Relaxed structures from a DFT study of interstitial H near the interface of Si3N4 on the polar faces of Al0.25Ga0.75N

They can include metastable forms and reference structures, such as a clean host or a free molecule. Learned potentials proposed many of the starting structures, and made any amorphous part.

A periodic cell (Al20Ga55H22N146Si50, charge +1), relaxed in r2SCAN:
293
Lattice="11.4786 0 0 -0.4415 11.4701 0 -0.3003 -0.2072 23.7841" pbc="T T T"
H 7.256 10.331 0.011
N 10.193 1.205 0.471
N 0.035 6.632 0.531
N 9.171 4.41 0.675
N 6.987 1.987 0.781
N 3.83 2.719 0.827
N 0.745 3.526 0.832
N 6.087 5.031 0.761
N 2.121 8.902 0.825
N 10.552 9.684 0.8
N 4.303 11.088 0.767
N 1.632 0.427 0.943
N 3.101 5.804 0.949
N 8.3 7.371 0.909
N 5.244 8.043 0.894
N 7.462 10.429 0.996
Ga 8.741 2.501 1.226
Al 0.396 1.687 1.34
Ga 1.783 7.044 1.338
Ga 10.135 7.858 1.309
Al 9.242 10.975 1.293
Ga 6.533 0.285 1.41
Ga 3.361 0.9 1.418
Ga 5.684 3.195 1.384
Ga 2.573 4.093 1.441
Ga 10.946 4.874 1.386
Ga 7.832 5.572 1.433
Al 4.765 6.271 1.436
Al 0.826 10.197 1.371
Ga 6.987 8.637 1.523
Ga 3.908 9.336 1.459
N 8.787 2.515 3.244
N 9.223 10.939 3.221
N 0.352 1.759 3.264
N 5.658 3.326 3.349
N 10.959 4.846 3.303
N 1.724 7.113 3.347
N 10.097 7.844 3.28
N 0.84 10.09 3.298
N 6.524 0.21 3.363
N 3.488 0.957 3.373
N 2.57 4.054 3.395
N 7.82 5.549 3.36
N 4.819 6.336 3.367
N 6.947 8.618 3.437
N 3.891 9.325 3.394
Ga 1.681 0.456 3.883
Ga 10.091 1.244 3.929
Ga 6.995 2.02 3.916
Ga 9.195 4.285 3.938
Al 3.035 5.824 3.893
Al 2.114 8.871 3.866
Ga 10.532 9.648 3.901
Ga 3.902 2.757 3.974
Ga 0.799 3.521 3.951
Al 6.083 5.059 3.963
Ga -0.044 6.607 3.971
Ga 8.326 7.341 3.96
Al 5.221 8.085 3.99
Ga 7.451 10.438 3.951
Ga 4.343 11.15 4.012
H 3.013 8.058 5.556
N 2.986 5.849 5.841
N 2.276 8.741 5.825
N 1.707 0.45 5.874
N 10.101 1.221 5.886
N 6.991 1.965 5.891
N 3.895 2.753 5.92
N 0.774 3.541 5.912
N 9.243 4.294 5.891
N 6.1 5.048 5.851
N -0.06 6.542 5.931
N 8.331 7.359 5.9
N 5.181 8.142 5.884
N 10.547 9.636 5.867
N 7.424 10.454 5.91
N 4.382 11.157 5.974
Al 6.565 0.231 6.527
Ga 8.761 2.498 6.509
Ga 5.672 3.262 6.53
Ga 2.571 4.04 6.519
Al 10.963 4.782 6.519
Ga 7.869 5.553 6.493
Ga 4.777 6.313 6.523
Al 1.65 6.993 6.541
Ga 10.098 7.86 6.535
Ga 6.986 8.641 6.5
Ga 9.199 10.919 6.54
Ga 3.463 0.978 6.566
Ga 0.379 1.748 6.554
Al 3.99 9.441 6.579
Ga 0.727 10.245 6.597
N 6.54 0.216 8.43
N 8.76 2.497 8.449
N 10.99 4.784 8.413
N 7.826 5.551 8.427
N 1.715 7.089 8.394
N 6.944 8.625 8.441
N 3.927 9.338 8.429
N 3.424 1.001 8.522
N 0.421 1.692 8.52
N 5.632 3.283 8.486
N 2.61 4.005 8.478
N 4.825 6.316 8.475
N 10.105 7.907 8.471
N 0.854 10.181 8.512
N 9.217 10.908 8.487
Ga 9.196 4.307 9.033
Ga -0.056 6.591 9.047
Ga 8.309 7.354 9.02
Al 5.229 8.086 9.043
Ga 10.088 1.232 9.113
Ga 6.984 2 9.096
Al 3.901 2.759 9.108
Ga 0.841 3.513 9.138
Al 6.108 5.029 9.055
Ga 3.025 5.804 9.104
Ga 2.161 8.846 9.126
Ga 7.428 10.407 9.09
Ga 4.318 11.151 9.089
Al 1.725 0.459 9.179
Ga 10.547 9.682 9.208
N 6.128 4.999 10.944
N 8.343 7.379 10.922
N 5.211 8.086 10.92
N 3.903 2.762 11.002
N 9.194 4.311 10.95
N 2.965 5.838 11.04
N -0.019 6.637 10.957
N 7.432 10.41 11.045
N 4.264 11.051 11.015
N 1.684 0.446 11.088
N 10.069 1.292 11.051
N 7.04 1.981 11.062
N 0.819 3.489 11.131
N 2.181 8.803 11.078
N 10.56 9.751 11.208
Ga 10.966 4.859 11.539
Ga 6.469 0.17 11.601
Al 8.787 2.578 11.583
Ga 5.67 3.227 11.64
Ga 7.86 5.618 11.59
Ga 4.785 6.27 11.566
Ga 10.096 7.896 11.612
Ga 6.985 8.595 11.571
Al 3.931 9.267 11.619
Ga 3.471 0.968 11.723
Al 0.351 1.701 11.658
Al 1.67 7.066 11.684
Ga 2.605 4.053 11.792
Ga 9.129 11.026 11.77
Ga 0.945 10.113 11.882
H 0.228 1.494 13.232
H 3.676 1.115 13.293
N 6.096 0.017 13.427
N 8.945 2.945 13.385
N 10.793 5.2 13.457
N 8.075 5.77 13.5
N 5.009 6.111 13.456
N 1.393 7.152 13.549
N 9.992 7.818 13.498
N 6.98 8.283 13.451
N 4.058 8.695 13.557
N 5.579 3.142 13.729
N 2.955 4.277 13.658
N 9.027 -0.006 13.8
N 1.573 9.831 13.811
H 6.552 3.397 13.943
H -0.017 4.534 13.882
Si 9.147 4.565 13.941
Si 8.394 7.416 14.012
Si 5.489 7.62 14.048
H 4.259 9.628 13.957
Si -0.214 6.841 14.122
Si 4.557 4.657 14.217
H 0.448 2.646 14.301
Si 2.382 8.342 14.321
H 9.327 10.971 14.357
Si 5.621 1.349 14.465
Si 6.962 11.182 14.488
Si 8.846 1.723 14.568
N 0.552 3.391 15.002
Si 2.174 3.9 15.122
Si 0.896 10.606 15.108
N 7.271 1.385 15.151
N 1.528 0.807 15.374
N 10.67 10.65 15.529
N 9.202 4.318 15.607
N 3.374 2.741 15.707
N 8.464 7.857 15.715
N 4.664 0.469 15.772
N 10.1 1.837 15.768
N 5.688 7.657 15.757
N 6.589 10.177 15.789
N 4.711 4.84 15.946
N -0.383 6.793 15.87
Si 10.619 3.458 16.031
N 2.807 8.047 16.006
Si -0.097 0.808 16.137
Si 3.025 1.181 16.142
H 9.04 5.11 16.215
N 1.95 5.257 16.244
Si 7.036 8.589 16.299
N 1.283 10.021 16.746
Si 4.541 3.349 16.842
Si 9.805 7.585 16.752
Si 4.37 7.931 16.75
Si 5.269 10.865 16.781
H 6.434 2.078 16.933
Si 0.501 5.753 17.006
Si 3.442 5.398 17.054
Si -0.368 10.197 17.15
N 4.243 9.578 17.385
N 11.076 4.21 17.47
Si 2.507 9.168 17.453
N 5.701 2.373 17.585
H 6.809 6.045 17.692
N 2.594 1.354 17.789
N 10.298 8.917 17.794
N -0.144 0.315 17.86
N 9.398 6.433 17.942
N 6.855 0.123 18.032
N 4.053 6.705 17.953
N 7.083 8.768 18.01
N 3.492 4.008 18.054
H 2.033 0.618 18.192
N 0.606 6.748 18.442
H 8.75 2.14 18.492
Si 7.926 5.992 18.648
Si 7.372 10.361 18.736
Si 2.667 2.736 18.79
Si 10.062 3.887 18.909
Si 5.92 1.279 19.01
N 9.642 2.206 18.976
N 8.354 4.428 19.197
Si 10.566 6.513 19.225
N 2.106 8.852 19.19
Si 10.36 0.685 19.272
N 8.978 10.672 19.361
Si 10.11 9.297 19.497
Si 6.499 8.126 19.572
Si 4.272 6.281 19.675
N 4.978 -0.059 19.811
N 1.291 3.029 19.82
Si 1.605 7.27 19.793
N 10.928 4.98 19.935
N 3.802 2.31 19.983
N 5.424 4.907 20.02
N 2.563 5.862 20.13
N 7.496 6.863 20.102
N 4.891 7.926 20.127
N 6.396 2.479 20.234
N 9.9 7.772 20.172
N 6.638 9.755 20.174
Si 7.108 4.047 20.291
N 2.139 0.321 20.363
Si 1.715 10.066 20.434
Si 1.125 4.657 20.465
N -0.029 9.889 20.456
Si 3.771 0.747 20.645
Si 4.891 3.375 20.609
Si 4.781 9.737 20.655
Si 1.124 1.599 20.903
N 10.984 0.939 20.995
H -0.39 10.704 20.97
Si 8.692 7.377 21.319
N 0.705 7.373 21.417
H 0.164 8.238 21.373
N 3.137 9.879 21.531
Si 7.261 10.095 21.769
N 8.366 0.285 22.01
N 7.344 4.325 22.033
N 0.775 4.832 22.182
N 9.543 6.032 22.215
N 8.208 8.748 22.181
H 7.558 0.834 22.329
N 4.069 0.948 22.327
N 4.504 3.655 22.267
N 5.531 10.15 22.263
Si 9.804 1.261 22.358
N 1.663 2.298 22.394
N 10.103 3.04 22.374
H 5.47 6.151 22.393
Si -0.168 6.243 22.487
Si 8.954 4.408 22.68
Si 5.762 4.758 22.787
Si 4.049 10.834 22.798
Si 3.419 2.419 22.887
Si 0.366 3.353 22.889
H 1.896 8.675 23.586
H 10.181 9.447 23.56
H 7.942 7.323 23.681
H 4.98 7.888 23.656

A periodic cell (Al20Ga55H22N146Si50, charge -1), relaxed in r2SCAN:
293
Lattice="11.4786 0 0 -0.4415 11.4701 0 -0.3003 -0.2072 23.7841" pbc="T T T"
H 7.207 10.341 0.022
N 10.194 1.202 0.478
N 0.05 6.632 0.547
N 9.179 4.404 0.683
N 6.986 1.968 0.79
N 3.835 2.738 0.814
N 0.755 3.519 0.841
N 6.096 5.022 0.763
N 2.122 8.901 0.794
N 10.529 9.677 0.77
N 4.299 11.082 0.76
N 1.63 0.419 0.876
N 3.098 5.823 0.943
N 8.307 7.363 0.916
N 5.266 8.022 0.862
N 7.446 10.425 1
Ga 8.736 2.491 1.257
Ga 10.142 7.859 1.333
Al 0.815 10.189 1.349
Al 9.231 10.965 1.308
Ga 3.344 0.907 1.408
Al 0.413 1.668 1.368
Ga 5.689 3.184 1.403
Ga 10.96 4.872 1.41
Al 4.766 6.269 1.447
Ga 1.798 7.077 1.409
Ga 3.913 9.308 1.442
Ga 6.51 0.273 1.464
Ga 2.584 4.113 1.46
Ga 7.839 5.568 1.451
Ga 6.987 8.628 1.537
N 0.772 10.055 3.225
N 9.197 10.938 3.225
N 3.502 1.039 3.313
N 0.38 1.732 3.277
N 8.791 2.507 3.26
N 10.977 4.847 3.319
N 10.099 7.825 3.288
N 3.97 9.248 3.33
N 6.479 0.194 3.4
N 5.677 3.325 3.357
N 2.573 4.088 3.406
N 7.833 5.538 3.372
N 4.839 6.309 3.368
N 1.754 7.169 3.394
N 6.969 8.6 3.446
Ga 1.76 0.361 3.947
Ga 10.116 1.232 3.935
Ga 6.985 1.992 3.937
Al 3.04 5.861 3.928
Ga 10.525 9.645 3.903
Ga 3.905 2.779 3.971
Ga 0.815 3.498 3.962
Ga 9.213 4.279 3.951
Al 6.097 5.049 3.976
Ga -0.003 6.626 3.989
Ga 8.342 7.334 3.975
Al 5.235 8.061 3.993
Al 2.177 9.009 4.026
Ga 7.425 10.437 3.967
Ga 4.213 11.099 4.056
H 2.57 10.606 4.608
N 1.667 0.484 5.939
N 10.094 1.227 5.897
N 6.993 1.959 5.912
N 3.898 2.744 5.925
N 0.775 3.546 5.925
N 9.255 4.297 5.905
N 6.111 5.04 5.865
N 3.004 5.832 5.859
N -0.033 6.55 5.947
N 8.34 7.356 5.917
N 5.194 8.127 5.886
N 10.545 9.649 5.871
N 7.432 10.451 5.926
N 2.158 8.8 5.96
N 4.405 11.132 6.038
Al 6.563 0.212 6.539
Ga 8.763 2.497 6.51
Ga 5.668 3.253 6.53
Ga 2.574 4.04 6.517
Al 10.984 4.8 6.519
Ga 7.878 5.555 6.496
Ga 4.776 6.32 6.513
Al 1.719 7.072 6.505
Ga 10.122 7.875 6.524
Ga 6.977 8.642 6.497
Al 3.889 9.365 6.529
Ga 0.849 10.14 6.548
Ga 9.222 10.911 6.533
Ga 3.456 0.949 6.561
Ga 0.375 1.746 6.569
N 10.994 4.787 8.423
N 7.832 5.55 8.437
N 1.727 7.077 8.402
N 6.951 8.621 8.45
N 3.93 9.321 8.428
N 6.553 0.215 8.452
N 3.428 1 8.538
N 8.762 2.5 8.46
N 5.635 3.28 8.497
N 2.616 3.999 8.489
N 4.833 6.311 8.48
N 10.112 7.908 8.475
N 0.851 10.188 8.536
N 9.221 10.911 8.495
N 0.416 1.703 8.551
Ga 9.204 4.308 9.029
Al 6.112 5.029 9.047
Ga -0.038 6.597 9.03
Ga 8.321 7.358 9.01
Al 5.229 8.085 9.03
Ga 10.09 1.232 9.113
Ga 6.987 1.997 9.094
Al 3.903 2.751 9.103
Ga 0.846 3.516 9.134
Ga 3.027 5.805 9.092
Ga 2.158 8.848 9.106
Ga 7.438 10.403 9.081
Ga 4.318 11.131 9.056
Al 1.723 0.452 9.169
Ga 10.567 9.69 9.186
N 6.135 5 10.945
N 8.35 7.378 10.924
N 5.219 8.083 10.921
N 3.908 2.764 11.008
N 9.199 4.31 10.957
N 2.972 5.838 11.044
N -0.014 6.64 10.956
N 7.44 10.406 11.049
N 4.27 11.046 11.007
N 1.697 0.455 11.107
N 10.072 1.293 11.062
N 7.045 1.979 11.071
N 0.823 3.496 11.141
N 2.185 8.802 11.084
N 10.565 9.753 11.214
Ga 10.971 4.865 11.529
Ga 6.472 0.162 11.585
Al 8.791 2.577 11.582
Ga 5.677 3.23 11.629
Ga 7.867 5.619 11.581
Ga 4.79 6.27 11.555
Ga 10.103 7.9 11.602
Ga 6.99 8.593 11.562
Al 3.933 9.265 11.601
Ga 3.49 0.967 11.706
Al 0.357 1.707 11.656
Al 1.675 7.068 11.675
Ga 2.608 4.056 11.783
Ga 9.138 11.022 11.755
Ga 0.95 10.115 11.864
H 0.229 1.515 13.235
H 3.779 1.136 13.294
N 6.097 -0.005 13.418
N 8.945 2.946 13.39
N 10.796 5.202 13.458
N 8.078 5.771 13.5
N 5.011 6.11 13.455
N 9.996 7.818 13.498
N 6.984 8.282 13.452
N 1.398 7.15 13.551
N 4.062 8.692 13.557
N 5.578 3.144 13.725
N 2.955 4.276 13.659
N 9.023 -0.003 13.809
N 1.579 9.831 13.819
H 6.55 3.39 13.946
H -0.013 4.535 13.875
Si 9.151 4.566 13.937
H 4.266 9.628 13.947
Si 8.399 7.415 14.007
Si 5.493 7.619 14.043
Si -0.21 6.842 14.117
Si 4.559 4.656 14.21
H 0.444 2.651 14.293
Si 2.387 8.344 14.316
Si 5.589 1.335 14.43
H 9.322 10.972 14.358
Si 6.957 11.184 14.484
Si 8.835 1.72 14.567
N 0.553 3.386 15.006
N 7.252 1.385 15.137
Si 2.175 3.898 15.12
Si 0.898 10.603 15.111
N 1.525 0.806 15.375
N 10.672 10.647 15.536
N 9.204 4.322 15.606
N 3.371 2.737 15.707
N 8.469 7.858 15.716
N 4.655 0.459 15.768
N 10.093 1.836 15.772
N 5.692 7.655 15.756
N 6.59 10.177 15.789
N 4.712 4.837 15.942
N -0.379 6.795 15.871
Si 10.618 3.457 16.029
N 2.81 8.047 16.007
Si -0.101 0.808 16.137
Si 3.023 1.177 16.142
H 9.05 5.118 16.211
N 1.952 5.254 16.245
Si 7.039 8.589 16.296
Si 4.374 7.93 16.748
Si 4.541 3.346 16.835
Si 9.81 7.587 16.752
N 1.288 10.025 16.754
Si 5.271 10.865 16.778
H 6.424 2.065 16.913
Si 0.504 5.753 17.007
Si 3.447 5.396 17.051
Si -0.362 10.201 17.157
N 4.248 9.576 17.387
N 11.078 4.21 17.468
Si 2.512 9.164 17.455
N 5.701 2.366 17.573
H 6.821 6.047 17.689
N 2.592 1.356 17.788
N 10.304 8.918 17.797
N -0.143 0.318 17.864
N 9.406 6.436 17.944
N 6.861 0.124 18.028
N 3.495 4.007 18.05
N 4.058 6.703 17.951
N 7.09 8.769 18.009
H 2.036 0.62 18.197
N 0.613 6.747 18.444
H 8.753 2.139 18.504
Si 7.934 5.992 18.649
Si 7.377 10.362 18.736
Si 2.671 2.737 18.791
Si 10.069 3.887 18.91
Si 5.922 1.282 19.005
N 9.649 2.207 18.98
N 8.363 4.428 19.194
Si 10.575 6.513 19.229
N 2.11 8.849 19.19
Si 10.367 0.686 19.285
N 8.983 10.673 19.363
Si 10.116 9.297 19.502
Si 6.509 8.128 19.576
Si 4.282 6.28 19.674
N 4.983 -0.055 19.8
N 1.297 3.031 19.818
Si 1.611 7.268 19.8
N 10.935 4.978 19.933
N 3.817 2.309 19.971
N 5.435 4.908 20.003
N 2.572 5.862 20.13
N 7.507 6.863 20.101
N 4.901 7.926 20.123
N 6.406 2.482 20.222
N 9.908 7.771 20.174
N 6.646 9.758 20.173
Si 7.121 4.046 20.296
N 2.145 0.325 20.358
Si 1.725 10.07 20.434
Si 1.128 4.654 20.477
N -0.021 9.892 20.452
Si 3.779 0.748 20.646
Si 4.901 3.379 20.601
Si 4.788 9.746 20.655
Si 1.13 1.601 20.91
N 10.992 0.937 21
H -0.381 10.704 20.971
Si 8.704 7.372 21.327
N 0.713 7.369 21.418
H 0.173 8.234 21.379
N 3.147 9.89 21.52
Si 7.266 10.098 21.776
N 8.373 0.285 22.018
N 7.359 4.319 22.032
N 0.779 4.831 22.187
N 9.556 6.03 22.218
N 8.211 8.748 22.168
N 4.081 0.956 22.319
N 4.516 3.659 22.252
N 5.535 10.159 22.253
H 7.576 0.817 22.388
Si 9.812 1.257 22.392
N 1.678 2.31 22.384
N 10.117 3.037 22.378
H 5.494 6.138 22.382
Si -0.151 6.246 22.519
Si 8.967 4.403 22.697
Si 5.776 4.749 22.799
Si 4.056 10.842 22.809
Si 3.43 2.428 22.888
Si 0.378 3.351 22.905
H 10.113 9.426 23.536
H 5.023 7.842 23.626
H 1.894 8.638 23.559
H 7.947 7.305 23.69

A periodic cell (Al20Ga55H22N146Si50, charge -1), relaxed in r2SCAN:
293
Lattice="11.4786 0 0 -0.4415 11.4701 0 -0.3003 -0.2072 23.7841" pbc="T T T"
N 10.203 1.2 0.466
N 0.031 6.635 0.537
N 9.18 4.403 0.656
N 6.082 5.037 0.746
N 6.979 2.004 0.787
N 3.836 2.718 0.841
N 0.744 3.517 0.835
N 3.068 5.799 0.85
N 10.566 9.681 0.83
N 4.307 11.076 0.788
N 1.642 0.415 0.949
N 8.299 7.38 0.89
N 5.236 8.045 0.874
N 2.134 8.9 0.855
N 7.475 10.467 0.981
Ga 8.735 2.505 1.248
Al 9.259 10.976 1.318
Ga 6.533 0.303 1.443
Al 0.409 1.677 1.357
Ga 5.693 3.223 1.437
Ga 2.577 4.108 1.449
Ga 10.948 4.873 1.399
Ga 7.838 5.576 1.414
Al 4.722 6.27 1.407
Ga 1.787 7.045 1.37
Ga 10.123 7.859 1.358
Al 0.846 10.185 1.426
Ga 3.366 0.896 1.453
Ga 6.983 8.664 1.487
Ga 3.918 9.319 1.533
N 9.244 10.948 3.231
N 0.364 1.752 3.272
N 8.798 2.503 3.252
N 10.978 4.84 3.308
N 7.881 5.501 3.301
N 4.713 6.307 3.283
N 10.069 7.838 3.308
N 0.869 10.072 3.334
N 6.522 0.244 3.383
N 3.502 0.96 3.396
N 5.675 3.388 3.385
N 2.568 4.053 3.396
N 1.714 7.11 3.367
N 6.964 8.706 3.374
N 3.931 9.292 3.451
Ga 1.693 0.444 3.922
Ga 10.104 1.241 3.943
Ga 6.986 2.055 3.94
Ga 9.212 4.28 3.934
Al 3.017 5.827 3.92
Ga 10.542 9.634 3.929
Ga 3.925 2.776 3.988
Ga 0.808 3.516 3.962
Al 6.109 5.218 4.016
Ga -0.058 6.617 3.988
Ga 8.213 7.322 3.999
Al 2.158 8.846 3.997
Ga 7.458 10.464 3.951
Ga 4.352 11.123 4.038
Al 5.322 7.968 4.053
H 6.509 6.814 4.636
N 1.689 0.462 5.898
N 10.095 1.229 5.9
N 6.987 1.951 5.915
N 3.884 2.747 5.936
N 0.772 3.545 5.923
N 9.247 4.303 5.898
N 6.088 4.995 5.921
N 2.997 5.844 5.854
N -0.027 6.558 5.946
N 2.154 8.854 5.907
N 10.537 9.658 5.886
N 7.419 10.453 5.918
N 8.366 7.372 5.954
N 5.158 8.158 5.95
N 4.362 11.137 5.997
Al 6.546 0.208 6.529
Ga 8.757 2.505 6.51
Ga 2.569 4.054 6.522
Al 10.976 4.805 6.517
Ga 7.859 5.565 6.496
Ga 4.782 6.323 6.526
Al 1.721 7.095 6.491
Ga 10.124 7.878 6.537
Ga 6.97 8.635 6.506
Al 3.876 9.379 6.536
Ga 0.826 10.147 6.546
Ga 9.204 10.914 6.537
Ga 3.448 0.967 6.561
Ga 0.382 1.739 6.557
Ga 5.659 3.239 6.55
N 6.534 0.211 8.441
N 10.989 4.79 8.421
N 7.826 5.552 8.444
N 1.724 7.096 8.388
N 3.909 9.337 8.433
N 3.416 1.002 8.534
N 0.415 1.7 8.536
N 8.755 2.501 8.46
N 5.624 3.27 8.518
N 2.608 4.006 8.491
N 4.821 6.314 8.496
N 10.113 7.914 8.489
N 6.943 8.626 8.461
N 0.842 10.195 8.53
N 9.209 10.914 8.497
Ga 9.196 4.311 9.028
Al 6.104 5.027 9.047
Ga -0.039 6.602 9.028
Ga 8.315 7.359 9.01
Al 5.216 8.093 9.026
Ga 10.084 1.235 9.107
Ga 6.979 1.992 9.095
Al 3.892 2.754 9.11
Ga 0.838 3.517 9.13
Ga 3.019 5.814 9.092
Ga 2.146 8.859 9.116
Ga 7.426 10.405 9.083
Ga 4.304 11.138 9.068
Al 1.715 0.454 9.172
Ga 10.557 9.694 9.19
N 6.126 4.999 10.948
N 8.342 7.379 10.927
N 5.207 8.087 10.921
N 3.896 2.762 11.014
N 9.192 4.309 10.957
N 2.96 5.84 11.044
N -0.019 6.639 10.955
N 7.429 10.408 11.05
N 4.259 11.05 11.014
N 1.687 0.454 11.107
N 10.066 1.293 11.057
N 7.038 1.975 11.073
N 0.814 3.493 11.136
N 2.174 8.804 11.089
N 10.556 9.754 11.217
Ga 10.963 4.864 11.526
Ga 6.464 0.162 11.591
Al 8.784 2.576 11.58
Ga 5.668 3.228 11.628
Ga 7.858 5.618 11.579
Ga 4.781 6.271 11.553
Ga 10.095 7.898 11.601
Ga 6.98 8.593 11.56
Al 3.924 9.266 11.606
Ga 3.477 0.968 11.714
Al 0.347 1.707 11.656
Al 1.666 7.068 11.678
Ga 2.598 4.057 11.783
Ga 9.128 11.023 11.754
Ga 0.939 10.115 11.87
H 0.22 1.512 13.235
H 3.759 1.129 13.3
N 6.087 -0.008 13.422
N 8.938 2.941 13.389
N 10.788 5.197 13.455
N 8.069 5.767 13.499
N 5 6.107 13.455
N 9.988 7.814 13.497
N 6.974 8.278 13.451
N 1.39 7.147 13.552
N 4.052 8.689 13.56
N 5.569 3.14 13.726
N 2.946 4.27 13.659
N 9.014 -0.006 13.808
N 1.571 9.827 13.821
H 6.542 3.387 13.946
H -0.022 4.53 13.872
Si 9.142 4.562 13.934
Si 8.39 7.411 14.005
Si 5.483 7.615 14.043
H 4.257 9.624 13.952
Si -0.219 6.837 14.116
Si 4.55 4.652 14.21
H 0.436 2.645 14.289
Si 2.378 8.339 14.318
Si 5.582 1.332 14.434
H 9.313 10.968 14.356
Si 6.948 11.18 14.486
Si 8.827 1.717 14.566
N 0.544 3.381 15.002
N 7.245 1.381 15.139
Si 2.166 3.891 15.119
Si 0.889 10.598 15.113
N 1.516 0.8 15.376
N 10.663 10.641 15.535
N 9.195 4.316 15.603
N 3.362 2.729 15.707
N 8.459 7.853 15.714
N 4.647 0.452 15.769
N 10.085 1.83 15.77
N 5.682 7.649 15.756
N 6.582 10.172 15.79
N 4.702 4.829 15.944
N -0.388 6.787 15.869
Si 10.609 3.451 16.025
N 2.799 8.039 16.009
Si -0.11 0.802 16.137
Si 3.014 1.169 16.144
H 9.04 5.11 16.21
N 1.944 5.246 16.245
Si 7.029 8.583 16.296
Si 9.8 7.58 16.749
Si 4.364 7.921 16.749
Si 4.531 3.337 16.836
N 1.279 10.017 16.754
Si 5.261 10.858 16.779
H 6.416 2.058 16.921
Si 0.494 5.746 17.004
Si 3.437 5.387 17.054
Si -0.373 10.194 17.155
N 4.238 9.568 17.387
N 11.069 4.201 17.465
Si 2.502 9.157 17.456
N 5.689 2.358 17.577
H 6.81 6.039 17.684
N 2.585 1.344 17.79
N 10.294 8.911 17.793
N -0.152 0.311 17.863
N 9.396 6.426 17.939
N 6.845 0.115 18.032
N 4.049 6.694 17.952
N 7.078 8.761 18.008
N 3.484 3.995 18.052
H 2.031 0.606 18.199
N 0.604 6.741 18.44
H 8.738 2.129 18.513
Si 7.924 5.984 18.644
Si 7.364 10.354 18.737
Si 2.666 2.723 18.795
Si 10.057 3.878 18.904
Si 5.904 1.271 19.01
N 9.639 2.198 18.98
N 8.349 4.418 19.186
Si 10.565 6.503 19.223
N 2.103 8.841 19.192
Si 10.358 0.678 19.283
N 8.972 10.664 19.358
Si 10.105 9.289 19.498
Si 6.497 8.118 19.574
Si 4.27 6.269 19.676
N 4.971 -0.071 19.81
N 1.294 3.019 19.824
Si 1.6 7.26 19.798
N 10.926 4.968 19.925
N 3.813 2.289 19.972
N 5.42 4.892 20.004
N 2.56 5.851 20.128
N 7.496 6.854 20.096
N 4.889 7.915 20.125
N 6.397 2.469 20.225
N 9.898 7.762 20.166
N 6.633 9.747 20.173
Si 7.108 4.036 20.29
N 2.138 0.312 20.368
N -0.032 9.882 20.45
Si 1.714 10.056 20.44
Si 1.118 4.645 20.473
Si 4.89 3.363 20.608
Si 3.771 0.733 20.659
Si 4.776 9.733 20.663
Si 1.124 1.589 20.915
N 10.986 0.924 20.997
H -0.392 10.697 20.965
Si 8.696 7.363 21.319
N 0.701 7.361 21.412
H 0.16 8.225 21.373
N 3.134 9.873 21.534
Si 7.258 10.086 21.773
N 8.364 0.279 22.005
N 7.348 4.314 22.022
N 0.763 4.822 22.179
N 9.546 6.02 22.203
N 8.212 8.743 22.16
H 7.559 0.828 22.329
N 4.071 0.936 22.335
N 4.504 3.641 22.258
N 5.526 10.144 22.259
Si 9.805 1.251 22.381
N 1.668 2.292 22.396
N 10.11 3.027 22.36
H 5.474 6.129 22.363
Si -0.166 6.238 22.511
Si 8.96 4.394 22.677
Si 5.762 4.745 22.79
Si 4.049 10.822 22.827
Si 3.427 2.41 22.909
Si 0.367 3.343 22.899
H 4.942 7.914 23.638
H 1.922 8.68 23.619
H 10.22 9.443 23.59
H 7.962 7.327 23.664
H 6.983 10.245 23.776
